Simulation summary

compound, case, functional, remark, result
low-cristobalite SiO2(101) carrying 4.9 single (Q³) SiOH groups per 100 Å², "reaction O-SiH2I* + NH2 → O-SiHI* + NH3 (hydrogen abstraction by a radical; following O-H* + SiH2I2 → O-SiH2I* + HI; the grafted Si is bonded to one O of the surface), lateral cell size 1.63 nm²", transition-state theory on HSE06-D3(BJ)//r2SCAN+rVV10 with a CCSD(T) cluster correction, not checked against measurements; depends by tenths of an eV on whether the radical is hydrogen-bonded; depends on whether the radical takes a hydrogen bond, "log10 of the rate constant of crossing the barrier in s⁻¹ (from the adsorbed state, 400 °C) 9.8"
otherwise H-covered Si(001)-2×1 with rebonded SB steps, "reaction Si2H6(g) → SiH3* + SiH3* (dissociative adsorption) at two neighbouring rebonded atoms at a step's foot (bare Si and bare Si), 4.73 nm² cell", transition-state theory on rev-vdW-DF2//r2SCAN+rVV10, r2SCAN+rVV10 missed its lab check on barriers, "log10 of the rate constant of crossing the barrier in s⁻¹ (from the adsorbed state, 800 °C) 11.3; log10 of the rate constant of crossing the barrier in s⁻¹ (from the adsorbed state, 1000 °C) 11.4"
otherwise hydrogen-terminated Si(110) surface, "reaction SiH2CH3* + H* → SiH2* + CH4(g) (elimination from an adsorbed fragment; the group's CH3 leaves with the other site's H) at two bonded surface atoms (Ge-SiH2CH3 and Ge-H), lateral cell size 1.25 nm²", transition-state theory on r2SCAN+rVV10, not checked against measurements, "log10 of the rate constant of crossing the barrier in s⁻¹ (from the start of the path, 400 °C) -5.3; log10 of the rate constant of crossing the barrier in s⁻¹ (from the start of the path, 600 °C) -1.0; log10 of the rate constant of crossing the barrier in s⁻¹ (from the start of the path, 800 °C) 1.8; log10 of the rate constant of crossing the barrier in s⁻¹ (from the start of the path, 1000 °C) 3.6"